Computed values

* rhombohedral ZnInGaO4 (indium gallium zinc oxide) (No. 160), arsenic dopant on a gallium site (As_{Ga}), ordered structural model, uncharged defects at 1 × 10²⁶ m⁻³, orientation-averaged: HSE06 (partly with r2SCAN force constants) + T-matrix and Boltzmann transport (remark: the same calculation in r2SCAN missed its lab check; the real, disordered material conducts heat much less well) lattice thermal conductivity at 300 K (with only the defect's mass change) 25.4 W/(m K), lattice thermal conductivity at 300 K (with only the defect's force-constant change) 17.4 W/(m K)
* Zn/Si co-substituted wurtzite AlN with cation-site fractions of 25% Zn and 25% Si, fully relaxed, one Al24Zn12Si12N48 SQS, uniform switching through the layered hexagonal (P6_3/mmc) structure: r2SCAN (remark: the same calculation in r2SCAN+rVV10 missed its lab check; real films switch at far lower fields) intrinsic coercive field from the path's steepest slope (forward) 47.4 MV/cm, intrinsic coercive field from the path's steepest slope (backward) 45.5 MV/cm
* amorphous indium gallium zinc oxide with an atomic ratio of In:Ga:Zn = 1:2:1, Ga atom (bonded to 4 O; 2.60 Å from the defect) at an O vacancy (charge +2; the missing O was bonded to 2 Ga and 1 Zn; nearest metals Zn at 2.2 Å, Ga at 2.3 Å, Ga at 2.6 Å, Zn at 3.3 Å and Zn at 3.5 Å): HSE06 on r2SCAN geometries (remark: such values missed their lab check; a learned potential made the glass) quadrupole coupling C_Q of ⁷¹Ga 31.5 MHz
* the reaction CH3CCHC(CH2)O* → CH3CCHCCH2* + O* on Si-terminated NiSi2(111): harmonic transition-state theory on r2SCAN+rVV10//rev-vdW-DF2 (remark: the same calculation in rev-vdW-DF2 missed its lab check on barriers; the barrier may be too low, as DFT didn't follow the whole path) log10 of the forward rate constant in s⁻¹ (200 °C) 3.1, log10 of the forward rate constant in s⁻¹ (300 °C) 4.9, log10 of the forward rate constant in s⁻¹ (400 °C) 6.2, log10 of the backward rate constant in s⁻¹ (300 °C, per site at unit coverages) 6.1